Calculations on a Si dangling bond (backed by three O) near the interface of nitrided SiO2 on Si(001) (5.9 Å into the amorphous SiO2 from interface 1) with DFT (r2SCAN) (remark: one site in one model; shallow levels aren't counted) yield a stable charge across the gap of Si of 0.00 e.